DFT results

When Ni4ZnO8 in R-3m is calculated with r²SCAN (remark: not the ground state), the unit-cell edge length a is 5.647 Å and the lattice constant c is 14.78 Å.

We ran PBEsol on ordered Mg0.2Cd0.8O in I-4 and found that its unit-cell edge length a is 7.835 Å, its lattice constant c is 4.982 Å, its D_calc is 6.016 g cm⁻³, its average nearest-neighbor distance ⟨dNN⟩ is 2.084 Å and its shortest interatomic distance is 1.975 Å.

When Sr2CaAl9 in R-3m is calculated with r²SCAN, the unit-cell edge length a is 5.749 Å and the lattice constant c is 27.04 Å.

We ran r²SCAN on Ag substituting for Zr (6-fold site) in hexagonal ZrO in P-62m (1 in 18) and found that its unit-cell edge length a is 5.319 Å, its lattice constant c is 3.180 Å, its average of the 6 shortest interatomic distances from the doping site is 2.399 Å and its relative change in volume per atom is 0.908 %.

When ordered Ge0.6Si0.4 in I4_1/amd is calculated with r²SCAN, the unit-cell edge length a is 3.944 Å and the lattice constant c is 27.81 Å.

We ran r²SCAN on yttrium substituting for titanium (Y_Ti) in D019 Ti3Al (1 in 18) and found that its unit-cell edge length a is 5.804 Å, its lattice constant c is 4.680 Å, its average of the 12 shortest interatomic distances from the doping site is 2.966 Å and its relative change in volume per atom is 3.025 %.

We ran r²SCAN on Cu4Al in I4/m and found that its unit-cell edge length a is 5.751 Å, its lattice constant c is 3.608 Å, its D_calc is 7.824 g cm⁻³, its average nearest-neighbor distance ⟨dNN⟩ is 2.556 Å and its shortest interatomic distance is 2.555 Å.

We ran r2SCAN+D3(BJ) on sulfur substituting for iodine (S_I) (next to 3 Mg) in Mg2VI6 in P-1 (1 in 24) and found that its unit-cell edge length a is 4.097 Å, its unit cell dimension b is 8.327 Å, its lattice constant c is 9.259 Å, its average of the 3 shortest interatomic distances from the doping site is 2.404 Å and its relative change in volume per atom is -1.741 %.

When Ti4C2AsP in P-6m2 is calculated with r²SCAN, the unit-cell edge length a is 3.203 Å, the lattice constant c is 11.65 Å, the D_calc is 5.157 g cm⁻³, the average nearest-neighbor distance ⟨dNN⟩ is 2.269 Å and the shortest interatomic distance is 2.166 Å.

We ran r²SCAN on Au4Ag3Bi in Pmma and found that its unit-cell edge length a is 9.452 Å, its unit cell dimension b is 6.370 Å and its lattice constant c is 5.057 Å.

When lithium substituting for silver (Li_Ag) in Mg2Sc3Ag in P4/mmm (11.1% Li) is calculated with r²SCAN, the unit-cell edge length a is 3.515 Å, the lattice constant c is 10.74 Å, the average of the 8 shortest interatomic distances from the doping site is 3.007 Å and the relative change in volume per atom is 0.259 %.

We ran r2SCAN+D3(BJ) on TiNi2Te3 in P2_1/m and found that its unit-cell edge length a is 7.284 Å, its unit cell dimension b is 3.785 Å, its lattice constant c is 10.05 Å, its D_calc is 6.840 g cm⁻³, its average nearest-neighbor distance ⟨dNN⟩ is 2.525 Å and its β (conventional cell) is 106.3 °.

When Ge3Si11 in Cm is calculated with r²SCAN, the unit-cell edge length a is 16.89 Å, the unit cell dimension b is 3.880 Å, the lattice constant c is 9.493 Å and the β (conventional cell) is 112.0 °.

We ran r²SCAN on lithium substituting for gallium (Li_Ga) in Ca2Pt2Ga in P-1 (1 in 6) and found that its unit-cell edge length a is 5.645 Å, its unit cell dimension b is 5.674 Å, its lattice constant c is 7.814 Å, its average of the 4 shortest interatomic distances from the doping site is 2.591 Å and its relative change in volume per atom is 0.284 %.

We ran r²SCAN on LaNiBi in F-43m and found that its unit-cell edge length a is 6.706 Å, its D_calc is 8.957 g cm⁻³, its average nearest-neighbor distance ⟨dNN⟩ is 2.904 Å and its shortest interatomic distance is 2.904 Å.

When manganese substituting for iron (Mn_Fe) (next to 4 Co and 4 Fe) in inverse Heusler Fe2CoGe (1 in 16) is calculated with r²SCAN, the unit-cell edge length a is 5.694 Å, the average of the 8 shortest interatomic distances from the doping site is 2.497 Å and the relative change in volume per atom is 0.257 %.